{"formula": "Zr5TiN6", "sg": "Pmmm", "xc": "DFT-PBEsol", "volume [Å³/atom]": 11}
{"formula": "InScN2", "sg": "P3m1", "xc": "DFT-PBEsol", "volume [Å³/atom]": 15}
{"formula": "Al5P2As3", "sg": "R3m", "xc": "DFT-PBEsol", "volume [Å³/atom]": 22}
{"formula": "Ag2FeAlF7", "sg": "Imma", "xc": "PBE+U", "volume [Å³/atom]": 14}